Computed values

[r2SCAN] Fe8Al (R-3, rhombohedral), (10-10) face: work function = 4.77 eV
[PBEsol] L11 AgSbTe2, (10-14) face: work function = 4.31 eV